Calculations on Al2 Cu1 Pd4 Zn1 in Cmmm, orthorhombic with LDA (remark: doubtful: it includes the strain energy of another functional's geometry) yield a formation energy referenced to the I4/mmm phases of Pd<sub>2</sub>CuAl and Pd<sub>2</sub>ZnAl of 1.565 meV atom⁻¹.